Simulation summary

formula  system  theory  d(Se–In) for the 4 closest In atoms [Å]  k_stretch(Se–In) for the 4 nearest In atoms [eV/Å²]
indium monophosphide  Se atom occupying a P lattice site (Se_{P}), net charge +1 e  DFT-r2SCAN  2.74  3.0